Simulation summary

When monoclinic Cu₄ZnAl (C2/m) ((100) in-plane biaxial strain of +1.5%) is calculated with GGA-PBEsol, the volume is 12.3 Å^3/atom.

We ran r2SCAN+D3(BJ) on rhombohedral Ga₂PbBr₆ (R3) (under biaxial strain of -4.5% in the (0001) plane, other dimensions fixed) and found that its calculated minimum direct energy gap is 3.175 eV.

When Si4CGe3 (P-4m2) is calculated with GFN1-xTB (tight binding), the wavenumber of the lowest-lying optical phonon at the Brillouin zone centre (negative if imaginary) is 75.64 cm^-1.

When triclinic YPSe₄ (P-1) (at 1 GPa) is calculated with HSE06+D3 (remark: without LO-TO splitting), the top zone-centre optical mode is 491 cm^-1.

When NaRb2TlI6 (R-3) is calculated with r²SCAN, the wavenumber of the lowest-lying optical phonon at the Brillouin zone centre (negative if imaginary) is 15.44 cm^-1.

When TiVRuC (P-3m1) is calculated with MACE-MPA-0 (machine-learned potential) (remark: without LO-TO splitting), the top zone-centre optical mode is 564 cm^-1.

We ran r²SCAN on triclinic ZnIn₂S₂Se₂ (P1) (at 4 GPa) and found that its volume is 23.7 Å^3/atom.

When ZrNb3Pd4Ga4 (Cm) is calculated with r²SCAN, the formation energy is -0.52 eV atom⁻¹.

When monoclinic Cu₂AgAu (P2/m) is calculated with SevenNet-0 (machine-learned potential), the bulk modulus is 117 GPa.

We ran PET-OMat-S+D3(BJ) (machine-learned potential) on Ga4AlPAs4 (R3m) (-1.5% biaxial strain in the (0001) plane) and found that its wavenumber of the lowest-lying optical phonon at the Brillouin zone centre (negative if imaginary) is 41.49 cm^-1.

We ran HSE06 on monoclinic MnPd₂ (C2/m) (remark: not the ground state) and found that its volume is 15.4 Å^3/atom.

We ran HSE06 on monoclinic Cs₂KRbAu₂P₂ (Pm) (at 8 GPa) and found that its calculated minimum direct energy gap is 1.217 eV.